Compound	Space group	System	Method	Remark	Result
gas-phase ion-pair dissociation e⁻ + LuCl2 → LuCl⁺ + Cl⁻ + e⁻	-	-	B2GP-PLYP-D3(BJ)//ωB97X-D3(BJ)	not checked against measurements	thermochemical onset at 0 K 7.89 eV
non-crystalline In–Ga–Zn oxide with [In]:[Ga]:[Zn] = 1:4:1	-	O atom (bonded to 1 In and 3 Ga; to 1 In and 2 Ga without the defect; 3.81 Å from the defect) at interstitial H (charge -1; as a hydroxyl; nearest metals Ga at 2.4 Å, Zn at 2.5 Å, Zn at 2.5 Å, Ga at 2.8 Å and In at 3.0 Å)	r²SCAN	such values missed their lab check; a learned potential made the glass; it may ionize in a larger cell; metals trap two of the electrons, and in HSE06 such forms are almost never as stable as charge +1	electric quadrupole coupling constant C_Q of the O-17 nucleus 2.79 MHz; η_Q 0.68
isolated Zr⁰–Zr⁰ atom pair	-	energies in the center-of-mass system, collision at zero impact parameter, lowest state found	scalar-relativistic r²SCAN	not checked against measurements	apsis of the collision at 1000 eV 0.652 Å; apsis of the collision at 3000 eV 0.466 Å
bare RuAl(110) surface	-	surface Ru atom (bonded to 6 Al and 4 Ru, and to O of the adsorbate; level with the adsorbate-free surface's top heavy atom; one of 2 alike) beside reacted RuO4 (split into O2Ru (on Al and Ru) and 2 × O (on Al and Ru)), coverage 1.00 × 10¹⁴ cm⁻²	RPBE ΔSCF on r²SCAN+rVV10 geometries	its lab check passed, but had no case like this; other products may be lower	ΔE_B(Ru 3d5/2) relative to the substrate line 0.29 eV
an isolated pair of neutral Ti and Rh atoms	-	lowest electronic state found, head-on collision, by centre-of-mass energy	scalar-relativistic ωB97M-V	not checked against measurements	apsis of the collision at 1000 eV 0.591 Å; apsis of the collision at 3000 eV 0.407 Å
gaseous RuO(OH)2	-	name: dihydroxooxoruthenium	B2GP-PLYP-D3(BJ)//ωB97X-D3(BJ)	the singlet is spin-contaminated, so the true gap may differ much; a ground state's spin is unsure	S–T gap E_singlet − E_triplet (without ZPVE) 0.08 eV
Mo(110) (clean surface)	-	reaction Mo(PhEt)2 → C16H19Mo* + H* (by C-H scission; Mo(PhEt)2 = bis(ethylbenzene)molybdenum) at a full inhibitor layer of butanethiol (bound by BuSH → C4H9S* + ½ H2; 5.9 per nm²), 1.54 nm² supercell	rev-vdW-DF2//r²SCAN+rVV10	not checked against measurements; from a constrained structure, not a true saddle; the inhibitors move aside, over an unknown barrier	activation barrier relative to the adsorbed state 4.81 eV
non-crystalline In–Ga–Zn oxide with [In]:[Ga]:[Zn] = 1:1:4	-	O atom (bonded to 1 In, 1 Ga and 1 Zn; 3.78 Å from the defect) at interstitial H (charge -1; as a hydroxyl; nearest metals Zn at 2.4 Å, Zn at 2.4 Å, Ga at 3.1 Å, In at 3.4 Å and Ga at 3.4 Å)	r²SCAN	such values missed their lab check; a learned potential made the glass; metals trap two of the electrons, and in HSE06 such forms are almost never as stable as charge +1	electric quadrupole coupling constant C_Q of the O-17 nucleus 5.12 MHz; η_Q 0.46
Ti(OiPr)4 adsorbed on bare monoclinic ZrO2(-111)	-	molecularly adsorbed at 0.56 per nm²	r²SCAN+rVV10	at best metastable, as a reacted form is lower in r2SCAN+rVV10	total Bader charge summed over the adsorbate atoms, net of nuclear charge -0.04 e; vacuum level shift upon adsorption -1.19 eV
bare Rh(111) slab	-	surface Rh atom (bonded to 9 Rh, and to Nb of the adsorbate; 0.1 Å below the adsorbate-free surface's top heavy atom) beside intact adsorbed NbCl5, coverage 1.01 × 10¹⁴ cm⁻²	r²SCAN on r²SCAN+rVV10 geometries	at best metastable, as a reacted form is lower	ground-state partial charge on Rh from Bader analysis -0.16 e; Rh Bader charge (core-hole state, incl. hole charge) -0.24 e
Ru	P63/mmc, No. 194	substitutional Te solute on the Ru site at the (0001) deformation fault (I2)	r²SCAN	-	Bader charge on Te at the site closest to the fault plane 0.08 e; d_NN(Te), site closest to fault plane 2.743 Å; net atomic charge of Te from Bader analysis, far from the fault 0.16 e; shortest interatomic distance to Te at a site far from the fault 2.706 Å; ΔV_rel at a site remote from the fault plane 6.2 Å³
methyl-terminated amorphous SiO2 with residual OH (2.8 Si-CH3 and 1.4 OH per nm²), a model of SiOCH	-	pyridine adsorbed, 1.45 nm² supercell	transition-state theory on HSE06-D3(BJ)//r²SCAN+rVV10	not checked against measurements; one patch of a glass that a learned potential made; the slab may have a lower form	activation energy for molecular desorption from the Arrhenius equation at 250 °C 0.82 eV; log10 k_des (k_des in s⁻¹) for desorption of the intact molecule at 150 °C 6.7; log10 k_des (k_des in s⁻¹) for desorption of the intact molecule at 250 °C 8.6; log10 k_des (k_des in s⁻¹) for desorption of the intact molecule at 350 °C 9.9; log10 k_des (k_des in s⁻¹) for desorption of the intact molecule at 450 °C 10.8